Q: What does r2SCAN meta-GGA give for Ni2TiP2 [P-3m1, trigonal]?
A: The ħω_p is 4.03 eV, the root-mean-square Fermi velocity is 3.93 ×10⁵ m/s, the ρ·λ is 13.0 ×10⁻¹⁶ Ω m², the smallest principal plasma frequency is 3.84 eV, the ωp,max is 4.39 eV and the best-axis ρλ is 11.3 ×10⁻¹⁶ Ω m².

Q: What does r2SCAN meta-GGA give for PbPdLi [P63/mmc, hexagonal]?
A: The ħω_p is 6.46 eV, the root-mean-square Fermi velocity is 9.47 ×10⁵ m/s, the ρ·λ is 11.4 ×10⁻¹⁶ Ω m², the smallest principal plasma frequency is 6.34 eV, the ωp,max is 6.70 eV and the best-axis ρλ is 10.7 ×10⁻¹⁶ Ω m².

Task: estimate the r2SCAN meta-GGA result for V2Fe3Pt4 [C2/m].
Answer: ħω_p 3.48 eV, root-mean-square Fermi velocity 3.58 ×10⁵ m/s, ρ·λ 15.7 ×10⁻¹⁶ Ω m², smallest principal plasma frequency 3.19 eV, ωp,max 3.94 eV and best-axis ρλ 12.0 ×10⁻¹⁶ Ω m²

Q: What does r2SCAN meta-GGA give for Al3PdY3 [C2/m, monoclinic]?
A: The ħω_p is 2.38 eV, the root-mean-square Fermi velocity is 2.80 ×10⁵ m/s, the ρ·λ is 27.3 ×10⁻¹⁶ Ω m², the smallest principal plasma frequency is 1.52 eV, the ωp,max is 2.81 eV and the best-axis ρλ is 19.7 ×10⁻¹⁶ Ω m².

Q: What does r2SCAN meta-GGA give for Al3PtMg3Si2 [P-62m, hexagonal]?
A: The ħω_p is 4.32 eV, the root-mean-square Fermi velocity is 8.03 ×10⁵ m/s, the ρ·λ is 22.4 ×10⁻¹⁶ Ω m², the smallest principal plasma frequency is 3.85 eV, the ωp,max is 5.13 eV and the best-axis ρλ is 17.6 ×10⁻¹⁶ Ω m².

Q: What does r²SCAN+U+rVV10 give for K2Cu2Cl5 [Ima2]?
A: The ħω_p is 1.62 eV, the root-mean-square Fermi velocity is 2.98 ×10⁵ m/s, the ρ·λ is 84.3 ×10⁻¹⁶ Ω m², the smallest principal plasma frequency is 0.18 eV, the ωp,max is 2.00 eV and the best-axis ρλ is 47.3 ×10⁻¹⁶ Ω m².

Q: What does r2SCAN meta-GGA give for La2AlGe2 [C2/m]?
A: The ħω_p is 2.01 eV, the root-mean-square Fermi velocity is 3.58 ×10⁵ m/s, the ρ·λ is 46.8 ×10⁻¹⁶ Ω m², the smallest principal plasma frequency is 1.81 eV, the ωp,max is 2.27 eV and the best-axis ρλ is 37.0 ×10⁻¹⁶ Ω m².

Task: estimate the r2SCAN meta-GGA result for Co2CeSi2 [I4/mmm, tetragonal].
Answer: ħω_p 3.41 eV, root-mean-square Fermi velocity 2.65 ×10⁵ m/s, ρ·λ 14.0 ×10⁻¹⁶ Ω m², smallest principal plasma frequency 3.28 eV, ωp,max 3.64 eV and best-axis ρλ 12.3 ×10⁻¹⁶ Ω m²

Q: What does r2SCAN meta-GGA give for Ga4PdIr2Sr [R-3m, rhombohedral]?
A: The ħω_p is 4.70 eV, the root-mean-square Fermi velocity is 6.55 ×10⁵ m/s, the ρ·λ is 16.9 ×10⁻¹⁶ Ω m², the smallest principal plasma frequency is 2.01 eV, the ωp,max is 5.58 eV and the best-axis ρλ is 12.7 ×10⁻¹⁶ Ω m².

Task: estimate the r2SCAN meta-GGA result for Zn6P5 [R-3c, rhombohedral].
Answer: ħω_p 2.62 eV, root-mean-square Fermi velocity 3.25 ×10⁵ m/s, ρ·λ 26.5 ×10⁻¹⁶ Ω m², smallest principal plasma frequency 2.10 eV, ωp,max 3.43 eV and best-axis ρλ 19.1 ×10⁻¹⁶ Ω m²

Task: estimate the r²SCAN+rVV10 result for PuPaTl2S4 [P2/m, monoclinic].
Answer: ħω_p 0.96 eV, root-mean-square Fermi velocity 1.83 ×10⁵ m/s, ρ·λ 102 ×10⁻¹⁶ Ω m², smallest principal plasma frequency 0.02 eV, ωp,max 1.45 eV and best-axis ρλ 46.1 ×10⁻¹⁶ Ω m²

Task: estimate the r2SCAN meta-GGA result for Ca2PtCu4Ge3 [P-4m2].
Answer: ħω_p 4.99 eV, root-mean-square Fermi velocity 6.73 ×10⁵ m/s, ρ·λ 14.0 ×10⁻¹⁶ Ω m², smallest principal plasma frequency 2.20 eV, ωp,max 5.91 eV and best-axis ρλ 10.1 ×10⁻¹⁶ Ω m²

Q: What does r2SCAN meta-GGA give for Fe4NbTa [F-43m, cubic]?
A: The ħω_p is 4.14 eV, the root-mean-square Fermi velocity is 2.92 ×10⁵ m/s, the ρ·λ is 9.04 ×10⁻¹⁶ Ω m² and the degree of spin polarization of the current is 12 %.

Task: estimate the r2SCAN meta-GGA result for Al8Ag3Ba3 [Immm, orthorhombic].
Answer: ħω_p 2.98 eV, root-mean-square Fermi velocity 5.20 ×10⁵ m/s, ρ·λ 30.2 ×10⁻¹⁶ Ω m², smallest principal plasma frequency 2.86 eV, ωp,max 3.14 eV and best-axis ρλ 26.4 ×10⁻¹⁶ Ω m²

Q: What does r2SCAN meta-GGA give for AlV5 [Cmmm, orthorhombic]?
A: The ħω_p is 2.70 eV, the root-mean-square Fermi velocity is 2.26 ×10⁵ m/s, the ρ·λ is 16.4 ×10⁻¹⁶ Ω m², the smallest principal plasma frequency is 1.65 eV, the ωp,max is 3.79 eV and the best-axis ρλ is 8.51 ×10⁻¹⁶ Ω m².

Q: What does r2SCAN meta-GGA give for PtLaCa2 [Cmcm, orthorhombic]?
A: The ħω_p is 2.34 eV, the root-mean-square Fermi velocity is 2.69 ×10⁵ m/s, the ρ·λ is 25.8 ×10⁻¹⁶ Ω m², the smallest principal plasma frequency is 2.04 eV, the ωp,max is 2.53 eV and the best-axis ρλ is 21.6 ×10⁻¹⁶ Ω m².

Q: What does r2SCAN meta-GGA give for La2YAg6 [P6/mmm]?
A: The ħω_p is 4.32 eV, the root-mean-square Fermi velocity is 4.70 ×10⁵ m/s, the ρ·λ is 13.5 ×10⁻¹⁶ Ω m², the smallest principal plasma frequency is 3.51 eV, the ωp,max is 4.67 eV and the best-axis ρλ is 12.2 ×10⁻¹⁶ Ω m².

Q: What does r2SCAN meta-GGA give for Co4ScGe2 [P42/mnm, tetragonal]?
A: The ħω_p is 3.31 eV, the root-mean-square Fermi velocity is 2.89 ×10⁵ m/s, the ρ·λ is 17.0 ×10⁻¹⁶ Ω m², the smallest principal plasma frequency is 2.88 eV, the ωp,max is 4.02 eV and the best-axis ρλ is 12.4 ×10⁻¹⁶ Ω m².

Task: estimate the r²SCAN+rVV10 result for Zn3AgBa2Sb4 [P-4m2, tetragonal].
Answer: ħω_p 4.65 eV, root-mean-square Fermi velocity 9.58 ×10⁵ m/s, ρ·λ 24.5 ×10⁻¹⁶ Ω m², smallest principal plasma frequency 0.74 eV, ωp,max 5.67 eV and best-axis ρλ 16.6 ×10⁻¹⁶ Ω m²

Q: What does r2SCAN meta-GGA give for AmCuOS [P4/nmm, tetragonal]?
A: The ħω_p is 0.87 eV, the root-mean-square Fermi velocity is 1.03 ×10⁵ m/s, the ρ·λ is 72.1 ×10⁻¹⁶ Ω m², the smallest principal plasma frequency is 0.65 eV, the ωp,max is 0.97 eV and the best-axis ρλ is 60.8 ×10⁻¹⁶ Ω m².

Task: estimate the r2SCAN meta-GGA result for GaNi4V [C2/m, monoclinic].
Answer: ħω_p 3.33 eV, root-mean-square Fermi velocity 2.74 ×10⁵ m/s, ρ·λ 14.4 ×10⁻¹⁶ Ω m², smallest principal plasma frequency 2.52 eV, ωp,max 3.93 eV and best-axis ρλ 9.76 ×10⁻¹⁶ Ω m²

Q: What does r2SCAN meta-GGA give for Ir3RhLa2Sb4 [P-4m2, tetragonal]?
A: The ħω_p is 3.33 eV, the root-mean-square Fermi velocity is 4.03 ×10⁵ m/s, the ρ·λ is 19.2 ×10⁻¹⁶ Ω m², the smallest principal plasma frequency is 2.15 eV, the ωp,max is 3.79 eV and the best-axis ρλ is 15.4 ×10⁻¹⁶ Ω m².

Task: estimate the r2SCAN meta-GGA result for Pt6VLi [P4/mmm, tetragonal].
Answer: ħω_p 4.38 eV, root-mean-square Fermi velocity 3.53 ×10⁵ m/s, ρ·λ 9.86 ×10⁻¹⁶ Ω m², smallest principal plasma frequency 3.57 eV, ωp,max 4.73 eV and best-axis ρλ 8.51 ×10⁻¹⁶ Ω m²

Task: estimate the r²SCAN+rVV10 result for Eu2PBr [R-3m, rhombohedral].
Answer: ħω_p 0.90 eV, root-mean-square Fermi velocity 1.58 ×10⁵ m/s, ρ·λ 119 ×10⁻¹⁶ Ω m², smallest principal plasma frequency 0.76 eV, ωp,max 0.97 eV and best-axis ρλ 103 ×10⁻¹⁶ Ω m²